## ordered CsAg2Cl2I0.5Br0.5 (space group Pm, monoclinic)
PBEsol results
average distance from I to its 4 nearest neighbors: 2.854 Å
average distance from Br to its 4 nearest neighbors: 2.773 Å

## ordered Ca3AsI0.5ClBr1.5 (space group Pmm2, orthorhombic)
PBEsol results
average distance from I to its 4 nearest neighbors: 3.007 Å